DFT results

Within HSE06, H_i point defect near the interface of a-SiO2 on a-InGaZnO4 (z = 0.6 Å into a-InGaZnO4 (z = 0 at interface 2), nearest bonded atoms 1 O at q = +1 and 1 O at q = -1) (remark: one site in one model; this method missed its lab check) is found to have an isotropic H-1 hyperfine coupling of the atom with the most spin (charge state 0) of 1245.4 MHz.
interstitial hydrogen close to the interface between Al2O3 and GaN(0001) (3.7 Å inside the amorphous Al2O3 from interface 1, where it meets the Ga face (0001) of GaN, charge +1 geometry bonded to 1 O, charge -1 geometry bonded to 2 Al) was studied in HSE06 (remark: one site in one model; this method missed its lab check), where its isotropic H-1 hyperfine coupling of the atom with the most spin (charge state 0) equals 814.7 MHz.
a near-interface H interstitial at coherently strained Al0.25Ga0.75N on GaN(0001) (interface 1: Ga-face GaN(0001)/Al0.25Ga0.75N, 5.3 Å into GaN, coordination: 1 N (q = +1), 3 Ga (q = -1)) was studied in HSE06 (remark: one site in one model; this method missed its lab check), where its isotropic H-1 hyperfine coupling of the atom with the most spin (charge state 0) equals 1198.2 MHz.